| compound | symmetry | functional | rigidity modulus [GPa] | Young's modulus [GPa] | Poisson's ratio (μ) | D_calc [g/cm3] | bulk modulus [GPa] | elastic anisotropy (universal index) |
|---|---|---|---|---|---|---|---|---|
| Nb12PtSn3 | Pmmm | DFT (r2SCAN) | 67.4 | 180 | 0.33 | 9.46 | 180 | 0.49 |